Simulation summary

| Compound | Symmetry | System | Theory | Remark | Result |
|---|---|---|---|---|---|
| Pb$_{3}$Sr$_{5}$F | Fmmm, orthorhombic | point defect O$_{F}$, 1 in 4 | r²SCAN+rVV10 | - | substitution energy 1.2 eV |
| NiSe6F2 | C2/m | - | DFT (LDA) | - | E$_{form}$ -0.5 eV/atom |
| Ga$_{8}$Pt$_{6}$Si | R-3, rhombohedral | (0001) surface, 10.5 Å film | PET-MAD-S 1.6 (machine-learned potential) | - | surface energy γ 1.2 J/m2 |
| TaHfB$_{4}$ | P6/mmm, hexagonal | - | DFT (r2SCAN) | - | E$_{form}$ -0.9 eV/atom |
| SnPb$_{2}$SrTe$_{4}$ | P4/mmm, tetragonal | point defect H$_{i}^{×}$, 32-atom cell, from the pure elements | LAK | doubtful: it includes the strain energy of another functional's geometry | energy of formation 1.1 eV |
| ReWTaS$_{6}$ | Cm, monoclinic | free-standing 2D crystal, 1 layer | DFT (LDA) | - | calculated lowest direct bandgap 1.330 eV |
| W$_{2}$NCl$_{8}$ | P-1, triclinic | point defect F$_{Cl}$ (site 4 of 4), 1 in 24 | rVV10 | - | DOS within ~0.4 eV of E$_{F}$ 0.583 states/eV per atom |
| Ag$_{2}$Pd | Pnma, orthorhombic | - | DFT-PBEsol | - | DOS within ~0.4 eV of E$_{F}$ 0.361 states/eV per atom |
| hexagonal Mn$_{3}$Ge | - | point defect Pt$_{Ge}$, 1 in 6 | DFT (r2SCAN) | - | DOS within ~0.4 eV of E$_{F}$ 0.733 states/eV per atom; spin polarisation in the vicinity of the Fermi level -36.41 %; total magnetization of the cell 63.98 Bohr magnetons; max. atomic spin moment m$_{s}$ 3.721 Bohr magnetons |
| PdZn$_{3}$Ir$_{4}$La$_{4}$ | P2/m, monoclinic | - | DFT (r2SCAN) | - | E$_{form}$ -0.6 eV/atom |
| beta-V$_{2}$Zn$_{2}$O$_{7}$ | - | - | DFT-PBEsol | doubtful: two programs disagree under PBEsol | reflectivity at 589 nm 27.82 %; optical extinction coefficient at a wavelength of 193 nm 1.641 |
| Sn$_{4}$Ni$_{3}$PdSr$_{2}$ | P-4m2, tetragonal | point defect Sn$_{i}^{×}$, 30-atom cell, from the pure elements | optB88-vdW | doubtful: it includes the strain energy of another functional's geometry | energy of formation 2.1 eV |